First-principles data

We ran DFT-HSE06 on Mg6SnS8 (space group Fm-3m) and found that its HSE06 maximum zone-center phonon frequency without the non-analytical term correction is 364 cm⁻¹, its IR intensity of the strongest mode (HSE06) is 7611 km/mol per formula unit, its total IR intensity per unit volume (HSE06) is 27.83 km/mol per Å³, its HSE06 intensity of the strongest IR band as a share of the total IR intensity is 96 % and its wavenumber of the most intense infrared band calculated with HSE06 is 232 cm⁻¹.

We ran HSE06+D3 on SiTe (space group Pnma) and found that its HSE06 maximum zone-center phonon frequency without the non-analytical term correction is 292 cm⁻¹, its HSE06 intensity of the strongest IR band as a share of the total IR intensity is 40 %, its IR intensity of the strongest mode (HSE06) is 322 km/mol per formula unit, its total IR intensity per unit volume (HSE06) is 16.18 km/mol per Å³ and its wavenumber of the most intense infrared band calculated with HSE06 is 231 cm⁻¹.

We ran DFT-HSE06 on TiMgN2 (space group I41/amd) and found that its HSE06 maximum zone-center phonon frequency without the non-analytical term correction is 613 cm⁻¹.

We ran HSE06+D3 on As2SeS2 (space group P21/c) (remark: relaxed again to a volume 8% smaller than its try's) and found that its HSE06 maximum zone-center phonon frequency without the non-analytical term correction is 402 cm⁻¹, its Raman scattering efficiency of the strongest peak in the 150–450 cm⁻¹ range (HSE06) is 6611.9 10⁻⁹ per cm and steradian, its Raman area ratio A_peak/A_total (strongest peak within 150–450 cm⁻¹ over full spectrum, HSE06) is 29 %, its HSE06-calculated total Raman efficiency S_tot in the 150–450 cm⁻¹ window without LO lines is 19110.1 10⁻⁹ per cm and steradian and its position of the strongest Raman peak between 150 and 450 cm⁻¹ (HSE06) is 262 cm⁻¹.

We ran DFT-HSE06 on AcCuO2 (space group R-3m) and found that its HSE06 maximum zone-center phonon frequency without the non-analytical term correction is 634 cm⁻¹, its IR intensity of the strongest mode (HSE06) is 1055 km/mol per formula unit, its total IR intensity per unit volume (HSE06) is 24.00 km/mol per Å³, its HSE06 intensity of the strongest IR band as a share of the total IR intensity is 56 % and its wavenumber of the most intense infrared band calculated with HSE06 is 278 cm⁻¹.

When ZnCl2 (space group Pna21) is calculated with HSE06+D3, the HSE06 maximum zone-center phonon frequency without the non-analytical term correction is 316 cm⁻¹, the HSE06-calculated scattering efficiency S of the strongest Raman band above 50 cm⁻¹ is 121.9 10⁻⁹ per cm and steradian, the integrated intensity of the strongest Raman mode normalized to the total spectral area, calculated with HSE06 is 47 %, the HSE06 Raman efficiency summed over all non-longitudinal modes above 50 cm⁻¹ is 257.7 10⁻⁹ per cm and steradian and the ω of the strongest Raman mode in HSE06 is 230 cm⁻¹.

When stannite Ag2ZnSiSe4 (space group I-42m) is calculated with DFT-HSE06, the HSE06 maximum zone-center phonon frequency without the non-analytical term correction is 421 cm⁻¹, the IR intensity of the strongest mode (HSE06) is 738 km/mol per formula unit, the total IR intensity per unit volume (HSE06) is 8.21 km/mol per Å³, the HSE06 intensity of the strongest IR band as a share of the total IR intensity is 46 % and the wavenumber of the most intense infrared band calculated with HSE06 is 389 cm⁻¹.

We ran DFT-HSE06 on delafossite CuScO2 (space group R-3m) and found that its HSE06 maximum zone-center phonon frequency without the non-analytical term correction is 701 cm⁻¹, its IR intensity of the strongest mode (HSE06) is 2004 km/mol per formula unit, its total IR intensity per unit volume (HSE06) is 55.99 km/mol per Å³, its HSE06 intensity of the strongest IR band as a share of the total IR intensity is 70 % and its wavenumber of the most intense infrared band calculated with HSE06 is 352 cm⁻¹.

We ran HSE06+D3 on ScLuO3 (space group R-3) and found that its HSE06 maximum zone-center phonon frequency without the non-analytical term correction is 654 cm⁻¹, its HSE06 intensity of the strongest IR band as a share of the total IR intensity is 35 %, its IR intensity of the strongest mode (HSE06) is 1655 km/mol per formula unit and its total IR intensity per unit volume (HSE06) is 76.60 km/mol per Å³.

We ran DFT-HSE06 on RuK4F6 (space group R-3c) and found that its HSE06 maximum zone-center phonon frequency without the non-analytical term correction is 426 cm⁻¹, its IR intensity of the strongest mode (HSE06) is 466 km/mol per formula unit, its total IR intensity per unit volume (HSE06) is 8.97 km/mol per Å³, its HSE06 intensity of the strongest IR band as a share of the total IR intensity is 28 % and its wavenumber of the most intense infrared band calculated with HSE06 is 373 cm⁻¹.

When ZnPrRbS3 (space group Cmcm) is calculated with DFT-HSE06, the HSE06 maximum zone-center phonon frequency without the non-analytical term correction is 316 cm⁻¹, the IR intensity of the strongest mode (HSE06) is 748 km/mol per formula unit, the total IR intensity per unit volume (HSE06) is 11.43 km/mol per Å³, the HSE06 intensity of the strongest IR band as a share of the total IR intensity is 39 % and the wavenumber of the most intense infrared band calculated with HSE06 is 166 cm⁻¹.

When K2FeAlO4 (space group I-4) is calculated with DFT-HSE06, the HSE06 maximum zone-center phonon frequency without the non-analytical term correction is 819 cm⁻¹, the IR intensity of the strongest mode (HSE06) is 1982 km/mol per formula unit, the total IR intensity per unit volume (HSE06) is 39.02 km/mol per Å³, the HSE06 intensity of the strongest IR band as a share of the total IR intensity is 42 % and the wavenumber of the most intense infrared band calculated with HSE06 is 743 cm⁻¹.

We ran DFT-HSE06 on IrB (space group F-43m) and found that its HSE06 maximum zone-center phonon frequency without the non-analytical term correction is 626 cm⁻¹ and its ω of the strongest Raman mode in HSE06 is 626 cm⁻¹.

We ran DFT-HSE06 on cubic perovskite NiRbF3 and found that its HSE06 maximum zone-center phonon frequency without the non-analytical term correction is 362 cm⁻¹, its IR intensity of the strongest mode (HSE06) is 543 km/mol per formula unit, its total IR intensity per unit volume (HSE06) is 14.98 km/mol per Å³, its HSE06 intensity of the strongest IR band as a share of the total IR intensity is 53 % and its wavenumber of the most intense infrared band calculated with HSE06 is 247 cm⁻¹.

When Ni3Zn2O8 (space group C2/m) is calculated with DFT-HSE06, the HSE06 maximum zone-center phonon frequency without the non-analytical term correction is 727 cm⁻¹, the IR intensity of the strongest mode (HSE06) is 1895 km/mol per formula unit, the total IR intensity per unit volume (HSE06) is 61.89 km/mol per Å³ and the HSE06 intensity of the strongest IR band as a share of the total IR intensity is 24 %.

When MgAg2GeS4 (space group Pc) is calculated with DFT-HSE06, the HSE06 maximum zone-center phonon frequency without the non-analytical term correction is 396 cm⁻¹, the IR intensity of the strongest mode (HSE06) is 290 km/mol per formula unit, the total IR intensity per unit volume (HSE06) is 12.06 km/mol per Å³ and the HSE06 intensity of the strongest IR band as a share of the total IR intensity is 13 %.